{"formula": "methylated amorphous SiO2 as a model for SiOCH, with 2.8 Si–CH3 nm⁻² and 1.4 OH nm⁻²", "case": "reaction [C2H3O2]* + Ru(EtCp)(NC4H4) → EtCp* + [C2H3O2]Ru(NC4H4) (Ru(EtCp)(NC4H4) = (ethylcyclopentadienyl)(pyrrolyl)ruthenium) at a full inhibitor layer of acetic acid (bound by AcOH + OH* → C2H3O2* + H2O; 0.7 per nm²), A = 1.45 nm², P = 10 Pa", "xc": "transition-state theory on rev-vdW-DF2//r2SCAN+rVV10", "remark": "not checked against measurements; a higher saddle may lie on the way; from a constrained structure, not a true saddle; one patch of a glass that a learned potential made; the constraint may raise the top; the slab may have a lower form; with estimated vibrations", "decadic logarithm of the rate coefficient in s⁻¹ for reaction out of the adsorbed state at 250 °C": -23.9}
{"formula": "OH-terminated amorphous Al2O3 (7.2 OH nm⁻²)", "case": "reaction O-[C3H9Si]* + AlMe2(OiPr) → O-AlMe(OiPr)* + [C3H9Si]Me (AlMe2(OiPr) = isopropoxodimethylaluminium) at a full inhibitor layer of (dimethylamino)trimethylsilane (bound by SiMe3(NMe2) + H* → SiC3H9* + C2H7N; 2.7 per nm²), less one molecule per cell,, A = 1.11 nm², P = 10 Pa", "xc": "transition-state theory on optB88-vdW//r2SCAN+rVV10", "remark": "not checked against measurements; a higher saddle may lie on the way; one patch of a glass that a learned potential made; the slab has a lower form; with estimated vibrations", "decadic logarithm of the rate coefficient in s⁻¹ for reaction out of the adsorbed state at 250 °C": -6.8}
{"formula": "a-Si3N4 with an areal density of 4.3 per nm² for NH2 and 4.3 per nm² for NH", "case": "reaction [C2F3O2]* + HfCp(NMe2)3 → NMe2* + [C2F3O2]Hf(C5H5)(NMe2)2 (HfCp(NMe2)3 = (cyclopentadienyl)tris(dimethylamido)hafnium) at a full inhibitor layer of CF3COOH (bound by CF3COOH + NH2* → C2O2F3* + NH3; 3.4 per nm²), less one molecule per cell,, A = 1.16 nm², P = 10 Pa", "xc": "transition-state theory on optB88-vdW//r2SCAN+rVV10", "remark": "not checked against measurements; a higher saddle may lie on the way; an unconfirmed saddle; its edge-sharing tetrahedra may be unusually reactive; one patch of a glass that a learned potential made; the slab has a lower form; with estimated vibrations", "decadic logarithm of the rate coefficient in s⁻¹ for reaction out of the adsorbed state at 250 °C": -23.9}
{"formula": "pristine Ru(0001)", "case": "reaction [C6H13S]* + Ru(EtCp)2 → EtCp* + [C6H13S]Ru(EtCp) (Ru(EtCp)2 = bis(ethylcyclopentadienyl)ruthenium) at a full inhibitor layer of hexanethiol (bound by HexSH → C6H13S* + ½ H2; 5.7 per nm²), A = 1.57 nm², P = 10 Pa", "xc": "transition-state theory on rev-vdW-DF2//r2SCAN+rVV10", "remark": "not checked against measurements; an inhibitor lifts off the surface, over an unknown barrier; from a constrained structure, not a true saddle; with estimated vibrations", "decadic logarithm of the rate coefficient in s⁻¹ for reaction out of the adsorbed state at 250 °C": -53.9}
{"formula": "OH-terminated amorphous HfO2 (6.7 OH nm⁻²)", "case": "reaction O-H* + Hf(NMe2)4 → O-Hf(NMe2)3* + HNMe2 (Hf(NMe2)4 = tetrakis(dimethylamido)hafnium) at a full inhibitor layer of butylphosphonic acid (bound by BuPO3H2 + OH* → PC4H10O3* + H2O; 3.3 per nm²), A = 1.19 nm², P = 10 Pa", "xc": "transition-state theory on optB88-vdW//r2SCAN+rVV10", "remark": "not checked against measurements; from a constrained structure, not a true saddle; one patch of a glass that a learned potential made; with estimated vibrations", "decadic logarithm of the rate coefficient in s⁻¹ for reaction out of the adsorbed state at 250 °C": -13.6}
{"formula": "pristine W(110)", "case": "reaction Mo(NMe2)4 → Mo(NMe2)3* + NMe2* (Mo(NMe2)4 = tetrakis(dimethylamido)molybdenum) at a full inhibitor layer of acetylacetone (enol) (bound by Hacac → C5H7O2* + ½ H2; 2.7 per nm²), less one molecule per cell,, A = 1.48 nm², P = 10 Pa", "xc": "transition-state theory on rev-vdW-DF2//r2SCAN+rVV10", "remark": "not checked against measurements; from a constrained structure, not a true saddle; its electronic state is in doubt; the top may be a constrained point on the way into the layer; with estimated vibrations", "decadic logarithm of the rate coefficient in s⁻¹ for reaction out of the adsorbed state at 250 °C": -5.1}